crystal & space group & system & functional & result \\
\hline
ordered MgAl$_{0.5}$Ga$_{1.5}$O$_{4}$ & No. 166 & [11$\bar{2}$0], [1$\bar{1}$00] shear strain component = +4.5% & HSE06 hybrid DFT & calculated direct gap E$_{g}$,dir 5.336 eV; ΔE vs. the undeformed cell 6.615 meV atom⁻¹; σ$_{shear}$ 4.652 GPa \\
Sr3Sc2O6 & I4/mmm & - & TASK & calculated direct gap E$_{g}$,dir 4.149 eV \\